Computed values

Crystal; System; Theory; Remark; Activation energy of the vacancy hop relative to Ni's own (barrier difference less binding) [eV]
Ni-site Pt in amorphous Ni₆₀Nb₄₀; mean across local environments, one per site; RPBE on r2SCAN geometries; "the same calculation in r2SCAN missed its lab check; a learned potential made the glass; only 2 sites gave a value; sites were chosen for an easy hop of the host's atom"; -0.15